compound & space group & system & theory & result \\
\hline
orthorhombic Ag2S & Cmcm & Cu on the Ag site (Cu_Ag) (6-fold site), 1 of 16 replaced & r2SCAN meta-GGA & substitution energy -0.05 eV \\
(100)-oriented tetragonal SrRu2SiP surface & I4mm & film thickness 4.1 Å & r2SCAN meta-GGA & vacuum work function 3.97 eV \\
rhombohedral InGa6P5As2 & R3m & neutral Ga vacancy (V_Ga) (site 3 of 6), periodic cell with 42 atoms & HSE06 hybrid DFT & calculated largest energy gap near the Fermi level 0.759 eV; calculated occupied-unoccupied gap 0.000 eV \\
Ta2Fe3Co & - & film, in (10-10) orientation,, thickness t ≈ 12 Å (ordered-cell indices), Ru substitution at the outermost Fe sites & vdW-DF2 & magnetic moment per atom 0.43 Bohr magnetons per atom \\
(110)-oriented tetragonal Al2AsBi surface & I-42d & film thickness 4.3 Å & PET-OMAD-S (machine-learned potential) & surface energy γ 0.51 J/m² \\
(10-10)-oriented hexagonal TiPt2Ga surface & P6_3/mmc & film thickness 10.9 Å & r2SCAN meta-GGA & DOS within ~0.2 eV of E_F 0.551 states/eV per atom \\
tetragonal MnPd6In & P4/mmm & neutral Pd on the In site (Pd_In), periodic cell with 32 atoms & HSE06 hybrid DFT & DOS within ~0.4 eV of E_F 0.513 states/eV per atom; near-E_F spin polarization -34.45 %; total magnetic moment per cell 21.96 Bohr magnetons; largest local magnetic moment (spin contribution) 4.465 Bohr magnetons \\
Y2OS2 & P21/c & (001) surface, 13.4 Å film & r2SCAN meta-GGA & calculated bandgap energy 2.91 eV \\